Computed values

## CdPb2S3 (space group Imm2), (1 0 0) face, film thickness 10.6 Å
DFT-PBEsol results
conduction band minimum below the vacuum level: 4.13 eV

## TiBr2 (space group C2/m), freestanding sheet, 1L nanosheet
HSE06+D3 results
conduction band minimum below the vacuum level: 4.10 eV

## BiHgBaRb (space group F-43m), (1 1 0) face, film thickness 11.9 Å
SCAN results
conduction band minimum below the vacuum level: 2.01 eV

## ordered Hg0.5Zn0.5S (space group Cm), (0 1 0) face, film thickness 7.9 Å
DFT-PBEsol results
conduction band minimum below the vacuum level: 4.45 eV

## Bi3SbSe6 (space group P21/m), (0 1 0) face, film thickness 6.1 Å
DFT-r2SCAN results
remark: doubtful: the cells may differ in a second way, such as a distortion that only some of them made, so their differences needn't come from the stated change
conduction band minimum below the vacuum level: 4.03 eV

## ZrTiS4 (space group P2/m), sheet, 1 layer
rev-vdW-DF2 results
conduction band minimum below the vacuum level: 5.87 eV

## ZnBeTe2 (space group P3m1), (11-20) face, film thickness 10.3 Å
HSE12s results
conduction band minimum below the vacuum level: 3.11 eV

## SnSrRb2Te4 (space group I-42m), (0 0 1) face, film thickness 11.9 Å
DFT-HSE06 results
conduction band minimum below the vacuum level: 3.86 eV

## cobaltite (CoAsS), (0 1 0) face, film thickness 11.0 Å
DFT-HSE06 results
conduction band minimum below the vacuum level: 4.50 eV

## CdFrP (space group P4/nmm), (1 0 1) face, film thickness 8.0 Å
DFT-r2SCAN results
conduction band minimum below the vacuum level: 2.95 eV

## Sc4SbBi3 (space group P2/c), (1 1 0) face, film thickness 10.6 Å
TASK results
conduction band minimum below the vacuum level: 3.83 eV

## ordered Si0.5Ge0.5 (space group Fmmm), (0 0 1) face, 14.6 Å layer with hydrogen surface passivation
HSEsol results
conduction band minimum below the vacuum level: 3.63 eV

## AuBa2Sb, (110)-cut slab, thickness: approx. 12 Å, indexing: ordered cell, substitution: P for outermost Sb
DFT-HSE06 results
conduction band minimum below the vacuum level: 2.13 eV

## BeGeN2, (110)-cut slab, thickness: approx. 7 Å, indexing: ordered cell, substitution: Mg for outermost Be
HISS+SOC results
conduction band minimum below the vacuum level: 2.40 eV

## SrO (space group P63/mmc), (10-11) face, film thickness 9.0 Å
DFT-PBEsol results
conduction band minimum below the vacuum level: 2.68 eV
experimental value: SrO (Fm-3m): electron affinity 1 eV

## LuRbFr2F6 (space group Fm-3m), (1 1 0) face, film thickness 6.8 Å
DFT-HSE06 results
conduction band minimum below the vacuum level: 1.39 eV